Calculated properties

Within r2SCAN+rVV10, the band of the bend of OH bonded to Mo (mixed with the torsion of OH bonded to Mo; the lower in wavenumber of 2 such; one mode per cell) at the reacting site after the step O-MoCl3(OH)* + H2O → O-MoCl2(OH)2* + HCl (earlier: MoCl5 binds at O-H and loses Cl as HCl, then H2O replaces the grafted group's Cl with OH, releasing HCl) on α-cristobalite SiO2(101) surface with 4.9 single silanol groups per nm² (1.6 nm² cell) (remark: not checked against measurements; the product may have lower forms) is found to have an infrared intensity per cell for polarization perpendicular to the surface of 0.4 km/mol.

Within DFT (PBEsol), the band of the Si-H stretch of SiH bonded to three Si (2 modes per cell) beside the reacting site before the step SiH3Cl(g) → SiH3* + Cl* (at two bonded surface atoms (bare Si and bare Si)) on H-terminated Si(110) (apart from the reaction site) (1.3 nm² cell) (remark: not checked against measurements; rough, from few k-points) is found to have an IR band intensity per simulation cell (sum over both field directions parallel to the surface) of 150 km/mol.

The band of the scissor of NH2 bonded to Si (one mode per cell) at the reacting site before the step N-H* + N-HfCl3* → (N)2HfCl2* + HCl (earlier: HfCl4 binds at N-H and loses Cl as HCl) on β-Si3N4(0001) with 6.0 NH2/nm² and 6.0 NH/nm² (1.5 nm² cell) was studied in DFT (PBEsol) (remark: not checked against measurements; rough, from few k-points), where its IR band intensity per simulation cell (sum over both field directions parallel to the surface) equals 17 km/mol.